DFT results

Calculations on a C atom (in C4H11HfO3; bonded to 2 H, O and C; one of 2 alike) of the adsorbed product of the step O-Hf(OEt)3* + H2O → O-Hf(OH)(OEt)2* + EtOH (earlier: Hf(OEt)4 monomer binds at O-H and loses OEt as EtOH) on hydroxylated α-cristobalite SiO₂(101) (single silanols, 4.9 OH/nm²) (surface concentration Γ = 0.61 nm⁻²) with r2SCAN on r2SCAN+rVV10 geometries (remark: the product may have lower forms) yield a ground-state Bader charge of C of 0.54 e, a Bader charge of C with the core hole (hole charge included) of -0.57 e and a core-hole-induced increase in the adsorbate's Bader electron count (overestimates CT) of 0.09.
With DFT (r2SCAN), we obtain for a defect pair of Si-site C and an O interstitial defect in beta-Si₃N₄ (P6₃/m, hexagonal) (charge -2, atom: C with 1 O at 1.23 Å and 2 N at 1.43 to 1.44 Å, part of the defect) a ground-state Bader charge of C of 1.78 e.
Calculations on a C atom (bonded to O and Co, and to Ti of the surface) of intact adsorbed CoCp(CO)2 on bare TiN(100) (coverage 0.86 per nm²) with r2SCAN on r2SCAN+rVV10 geometries (remark: partly dissociated, with a bond stretched by over 18%) yield a ground-state Bader charge of C of 0.76 e, a Bader charge of C with the core hole (hole charge included) of 0.12 e and a core-hole-induced increase in the adsorbate's Bader electron count (overestimates CT) of 0.88.
With r2SCAN on r2SCAN+rVV10 geometries, we obtain for a C atom (bonded to 2 H and 2 C; one of 2 alike) of intact adsorbed BuSH on Ru(0001), with a quarter layer of O in hcp hollows (2×2) (coverage 0.99 per nm²) (remark: the hole is probably overscreened in this small cell) a Bader charge of C with the core hole (hole charge included) of -1.08 e and a core-hole-induced increase in the adsorbate's Bader electron count (overestimates CT) of 0.34.
Calculations on a C atom (bonded to 3 H and C; 2.5 Å above the adsorbate-free surface's top heavy atom; one of 2 alike) of intact adsorbed AlEt3 on clean α-Al₂O₃(0001) (surface concentration Γ = 0.73 nm⁻²) with r2SCAN on r2SCAN+rVV10 geometries (remark: at best metastable, as a reacted form is lower) yield a ground-state Bader charge of C of -0.04 e, a Bader charge of C with the core hole (hole charge included) of -1.11 e, a core-hole-induced increase in the adsorbate's Bader electron count (overestimates CT) of 0.12 and a range of initial-state C 1s core-level shifts among like atoms (max − min) of 0.31 eV.
With r2SCAN on r2SCAN+rVV10 geometries, we obtain for a C atom (in C14H17Ru; bonded to H, 2 C and Ru; one of 8 alike) of the adsorbed product of the step Ru(EtCp)2 → C14H17Ru* + H* (Ru(EtCp)2 dissociates at a C-H bond of an ethyl's CH3) on (2×2) phase of fcc-site O on Ir(111) at 1/4 ML coverage (surface concentration Γ = 0.98 nm⁻²) (remark: the product may have lower forms) a ground-state Bader charge of C of -0.13 e and a range of initial-state C 1s core-level shifts among like atoms (max − min) of 0.20 eV.
Calculations on a C atom (bonded to 3 H and Si; one of 3 alike) of intact adsorbed SiMe3Cl on clean RuAl(110) slab (surface concentration Γ = 1.00 nm⁻²) with r2SCAN on r2SCAN+rVV10 geometries (remark: at best metastable, as a reacted form is lower) yield a ground-state Bader charge of C of -0.73 e and a range of initial-state C 1s core-level shifts among like atoms (max − min) of 0.22 eV.
Calculations on a C atom (in C5H7O2; bonded to H and 2 C) of reacted acetylacetone (enol) (split into C5H7O2 (on Hf) and H (on O)) on pristine monoclinic HfO₂(001) (surface concentration Γ = 0.95 nm⁻²) with r2SCAN on r2SCAN+rVV10 geometries (remark: the surface is metastable, as it has a lower form; other products may be lower) yield a ground-state Bader charge of C of 0.01 e, a Bader charge of C with the core hole (hole charge included) of -1.29 e and a core-hole-induced increase in the adsorbate's Bader electron count (overestimates CT) of 0.17.
With r2SCAN on r2SCAN+rVV10 geometries, we obtain for a C atom (bonded to H and N) of gaseous hydrogen cyanide (HCN) (isolated-molecule calculation) a ground-state Bader charge of C of 0.89 e and a Bader charge of C with the core hole (hole charge included) of -0.09 e.
Calculations on a C atom (in C6H18HfN3; bonded to 3 H and N; C-N 1.47 Å) of the adsorbed product of the step O-H* + Hf(NMe2)4 → O-Hf(NMe2)3* + HNMe2 on amorphous InGaZnO4 with 6.9 OH per nm² (coverage 0.86 per nm²) with r2SCAN on r2SCAN+rVV10 geometries (remark: one small patch, and a learned potential made the glass; the surface is metastable, as it has a lower form; the product may have lower forms) yield a ground-state Bader charge of C of 0.31 e, a Bader charge of C with the core hole (hole charge included) of -0.78 e and a core-hole-induced increase in the adsorbate's Bader electron count (overestimates CT) of 0.15.
With r2SCAN on r2SCAN+rVV10 geometries, we obtain for a C atom (in C2H5S; bonded to 3 H and C) of the adsorbed product of the step EtSH → SEt* + H* (EtSH dissociates at a bond to H) on bare Mo(110) (coverage 0.89 per nm²) (remark: the product may have lower forms) a ground-state Bader charge of C of 0.02 e, a Bader charge of C with the core hole (hole charge included) of -1.12 e and a core-hole-induced increase in the adsorbate's Bader electron count (overestimates CT) of 0.48.
With r2SCAN on r2SCAN+rVV10 geometries, we obtain for a C atom (bonded to H and 2 C; one of 4 alike) of intact adsorbed MgCp2 on adsorbate-free Cu (111) facet (surface concentration Γ = 1.14 nm⁻²) (remark: partly dissociated, with a bond stretched by over 18%; at best metastable, as a reacted form is lower) a ground-state Bader charge of C of -0.09 e, a Bader charge of C with the core hole (hole charge included) of -1.24 e, a core-hole-induced increase in the adsorbate's Bader electron count (overestimates CT) of 0.57 and a range of initial-state C 1s core-level shifts among like atoms (max − min) of 0.05 eV.
With r2SCAN on r2SCAN+rVV10 geometries, we obtain for a C atom (bonded to 2 H, C and S) of intact adsorbed EtSH on pristine monoclinic ZrO₂(-111) (surface concentration Γ = 0.75 nm⁻²) a ground-state Bader charge of C of -0.04 e, a Bader charge of C with the core hole (hole charge included) of -1.06 e and a core-hole-induced increase in the adsorbate's Bader electron count (overestimates CT) of 0.17.
With DFT (r2SCAN), we obtain for a defect pair of Si-site B and a C-site vacancy in 4H-SiC (4H polytype, charge -1, on the C site with 4 Si at 1.88 to 1.90 Å and the Si site with 4 C at 1.88 to 1.89 Å, atom: C with 1 B at 1.63 Å and 3 Si at 1.90 to 1.92 Å, 1.6 Å from the defect) (remark: the vacancy's electrons may be shared out unevenly) a ground-state Bader charge of C of -2.62 e and a Bader charge difference Δq of C (defective minus pristine crystal) of 0.11 e.
Calculations on a C atom (bonded to 3 H and N; one of 4 alike) of intact adsorbed Zr(NEtMe)4 on clean MgO(100) slab (surface concentration Γ = 0.71 nm⁻²) with r2SCAN on r2SCAN+rVV10 geometries yield a ground-state Bader charge of C of 0.30 e, a Bader charge of C with the core hole (hole charge included) of -0.80 e, a core-hole-induced increase in the adsorbate's Bader electron count (overestimates CT) of 0.13 and a range of initial-state C 1s core-level shifts among like atoms (max − min) of 0.56 eV.